When TlCrSeO6 (space group P312) is calculated with r2SCAN, the average net Bader charge per Tl atom is 1.76 e, the average net Bader charge per Cr atom is 1.90 e, the average net Bader charge per Se atom is 2.83 e and the average net Bader charge per O atom is -1.08 e. We ran r2SCAN+rVV10 on tetragonal NH₄Br and found that its average net Bader charge per N atom is -1.17 e, its average net Bader charge per H atom is 0.48 e and its average net Bader charge per Br atom is -0.75 e. When K3Gd(BH4)6 (space group P21/c) is calculated with r2SCAN, the average net Bader charge per K atom is 0.88 e, the average net Bader charge per Gd atom is 2.07 e, the average net Bader charge per B atom is 1.79 e and the average net Bader charge per H atom is -0.65 e. We ran r2SCAN on CaEuAu₂Ge₂ (space group Imm2) and found that its average net Bader charge per Ca atom is 1.41 e, its average net Bader charge per Eu atom is 1.36 e, its average net Bader charge per Au atom is -1.02 e and its average net Bader charge per Ge atom is -0.36 e. When TiRhAs (space group Pnma) is calculated with r2SCAN, the average net Bader charge per Ti atom is 1.45 e, the average net Bader charge per Rh atom is -0.66 e and the average net Bader charge per As atom is -0.80 e. When Mn₂Ga₅ (space group P4/mbm) is calculated with r2SCAN, the average net Bader charge per Mn atom is 0.30 e and the average net Bader charge per Ga atom is -0.12 e. We ran r2SCAN+rVV10 on CsRb4CuO2Se (space group P4/mmm) and found that its average net Bader charge per Cs atom is 0.76 e, its average net Bader charge per Rb atom is 0.78 e, its average net Bader charge per Cu atom is 0.30 e, its average net Bader charge per O atom is -1.33 e and its average net Bader charge per Se atom is -1.50 e. When NaHg₆In (space group Cmmm) is calculated with r2SCAN, the average net Bader charge per Na atom is 0.83 e, the average net Bader charge per Hg atom is -0.21 e and the average net Bader charge per In atom is 0.45 e. When HgTi(AsO₄)₂ (space group C2/m) is calculated with r2SCAN, the average net Bader charge per Hg atom is 1.18 e, the average net Bader charge per Ti atom is 2.44 e, the average net Bader charge per As atom is 2.88 e and the average net Bader charge per O atom is -1.17 e. We ran r2SCAN+U on Li₇Fe₅O₁₂ (space group C2) and found that its average net Bader charge per Li atom is 0.90 e, its average net Bader charge per Fe atom is 1.91 e and its average net Bader charge per O atom is -1.32 e. When Ac5Np2O12 (space group P1) is calculated with r2SCAN+U, the average net Bader charge per Ac atom is 2.27 e, the average net Bader charge per Np atom is 2.52 e and the average net Bader charge per O atom is -1.37 e. When RbFeF₄ (space group Pmmn) is calculated with r2SCAN+U, the average net Bader charge per Rb atom is 0.92 e, the average net Bader charge per Fe atom is 2.15 e and the average net Bader charge per F atom is -0.77 e. We ran r2SCAN on TiCu₂Zn₃ (space group P6₃/mmc) and found that its average net Bader charge per Ti atom is 1.37 e, its average net Bader charge per Cu atom is -0.53 e and its average net Bader charge per Zn atom is -0.10 e. We ran r2SCAN+rVV10 on C₂₆H₂₄Cl₂N₈NiO₁₀S₂ (space group P1̄) and found that its average net Bader charge per Ni atom is 1.29 e, its average net Bader charge per C atom is 0.27 e, its average net Bader charge per O atom is -1.08 e, its average net Bader charge per N atom is -1.02 e, its average net Bader charge per H atom is 0.14 e and its average net Bader charge per S atom is 0.40 e. We ran r2SCAN on CoNi₂ (space group Immm) and found that its average net Bader charge per Co atom is 0.18 e and its average net Bader charge per Ni atom is -0.09 e. We ran r2SCAN+rVV10 on CaLaSb4 (space group Cmmm) and found that its average net Bader charge per Ca atom is 1.41 e, its average net Bader charge per La atom is 1.58 e and its average net Bader charge per Sb atom is -0.75 e.